formula; system; method; remark; result
H loss from cyclo[C(CH2CH3)(O)CHCCHCH]* to the surface, giving cyclo[C(CH2CH3)(O)CHCCCH]* + H*, on Ir(100); -; harmonic transition-state theory on rev-vdW-DF2; this method missed its lab check on barriers; "log10 of the forward rate constant in s⁻¹ at 200 °C 9.2; log10 of the forward rate constant in s⁻¹ at 300 °C 9.9; log10 of the forward rate constant in s⁻¹ at 400 °C 10.4; log10(k_rev/s⁻¹) at 300 °C, per site at unit coverages 8.0"
HCOOH(ads) → COOH(ads) + H(ads) on Mo(321) at a Cl precoverage of 7.2 nm⁻²; 1.11 nm² cell; harmonic transition-state theory on optB88-vdW//rev-vdW-DF2; "the same calculation in rev-vdW-DF2 missed its lab check on clean surfaces' barriers; the layer rearranges into a higher form than its reference, and a lower one may exist; the barrier may be too high, as the path starts above the reactants' lowest state"; "log10 of the forward rate constant in s⁻¹ at 200 °C 6.8; log10 of the forward rate constant in s⁻¹ at 300 °C 7.8; log10 of the forward rate constant in s⁻¹ at 400 °C 8.5"
elementary step Al(acac)(CH3)* → Al(acac)* + CH3* on a Rh(100) slab; acac: acetylacetonate; harmonic transition-state theory on r2SCAN+rVV10//rev-vdW-DF2; the same calculation in rev-vdW-DF2 missed its lab check on barriers; "log10 of the forward rate constant in s⁻¹ at 200 °C 5.4; log10 of the forward rate constant in s⁻¹ at 300 °C 6.5; log10 of the forward rate constant in s⁻¹ at 400 °C 7.3; log10(k_rev/s⁻¹) at 300 °C, per site at unit coverages 8.0"
reaction (CH3)2NNH2* → CH3N(CH2)NH2* + H* on Ru(0001) precovered with 1.3 COD per nm²; 1.59 nm² cell, cod: 1,5-cyclooctadiene; harmonic transition-state theory on rev-vdW-DF2; "this method missed its lab check on clean surfaces' barriers; may be too fast, as any rise to the separated fragments isn't counted"; "log10 of the forward rate constant in s⁻¹ at 200 °C 7.5; log10 of the forward rate constant in s⁻¹ at 300 °C 8.4; log10 of the forward rate constant in s⁻¹ at 400 °C 9.1"